First-principles data

- LaB2C [R-3m]: DFT (LDA) computed bandgap energy 0.0 eV
- HfSb3 [Cmcm, orthorhombic]: HISS computed bandgap energy 0.0 eV
- (11-20)-oriented HfPdNiAl surface [P63mc, hexagonal], 10.4 Å thick film: DFT-PBEsol computed bandgap energy 0.0 eV
- Rb2HgO2 [I4/mmm]: DFT (LDA) computed bandgap energy 2.0 eV